First-principles data

Compound & Space group & Case & Theory & Remark & Result \\
\hline
LiDyO2 & No. 62 & hole transport & r2SCAN + spin-orbit coupling & The holes are so heavy that they may hop rather than move in bands, which the calculation assumes & absolute Seebeck coefficient S(T = 600 K) at doping level N = 1e+18 cm⁻³ 857 μV K⁻¹; absolute Seebeck coefficient S(T = 600 K) at doping level N = 1e+19 cm⁻³ 658 μV K⁻¹; absolute Seebeck coefficient S(T = 600 K) at doping level N = 1e+20 cm⁻³ 460 μV K⁻¹; absolute Seebeck coefficient S(T = 600 K) at doping level N = 1e+21 cm⁻³ 264 μV K⁻¹ \\
BaCr2O4 & Pmmn & at 600 K & r2SCAN+U & - & κ-weighted median phonon group velocity for transport along the most conductive direction 3.2 km s⁻¹; median relaxation time τ of the heat carriers in the direction of maximum thermal conductivity 2.3 ps \\
α-Sm2S3 & - & at a temperature of 600 K & r²SCAN & - & median mean free path of heat-carrying phonons 11 nm; median phonon group velocity (heat-carrying modes) 2.4 km s⁻¹; median τ of heat-carrying phonons 4.0 ps \\
CaSnO2S & No. 99 & - & r²SCAN & - & longitudinal piezoelectric e constant maximised over direction 0.95 C/m2; highest longitudinal piezoelectric charge constant d 7.6 pC/N; max. shear d coefficient 6.6 pC/N; hydrostatic charge coefficient dh (absolute value) 5.4 pC/N; effective g33 along the optimum direction 79.4 mV m/N; largest electromechanical coupling k_t² 6.7 % \\
Mg2HgTe3 & Cc & - & r2SCAN+rVV10 and r2SCAN & - & C44 11.2 GPa; C55 11.3 GPa; C66 14.9 GPa; C15 5.0 GPa; C25 -5.3 GPa; C35 -0.3 GPa \\
chalcopyrite CdSnAs2 & - & - & r2SCAN + spin-orbit coupling & The undoped crystal's own electrons and holes change the coefficient by 10 μV/K or more up to 10¹⁹ per cm³ at 300 K, up to 10¹⁹ at 600 K and up to 10²⁰ at 900 K, and the second set's often at heavier doping and lower temperature too. Those values, of which some even have their sign reversed, hang on the gap, and on giving electrons and holes the same relaxation time. r2SCAN usually makes a gap too narrow. HSE06 gives these bands a gap of 0.25 eV & intrinsic a-axis conductivity normalised by the relaxation time τ at 300 K 0.28 ×10¹⁸ per Ω m s; intrinsic a-axis conductivity normalised by the relaxation time τ at 600 K 0.94 ×10¹⁸ per Ω m s; intrinsic a-axis conductivity normalised by the relaxation time τ at 900 K 1.9 ×10¹⁸ per Ω m s; intrinsic σ/τ along c at 300 K 0.45 ×10¹⁸ per Ω m s; intrinsic σ/τ along c at 600 K 1.2 ×10¹⁸ per Ω m s; intrinsic σ/τ along c at 900 K 2.3 ×10¹⁸ per Ω m s \\
AlSiCN & No. 156 & - & r²SCAN & - & largest component of the Pockels tensor 1.39 pm/V; (n³r)_max 17.1 pm/V; maximum electro-optic figure of merit n³r/ε (ε along the field) 1.66 pm/V \\
BaCaMgSbP & No. 36 & at a temperature of 600 K & r2SCAN+rVV10 & - & phonon frequency below which 50% of the heat is carried for a grain size of 100 nm 48 cm^-1; phonon frequency below which 90% of the heat is carried for a grain size of 100 nm 171 cm^-1 \\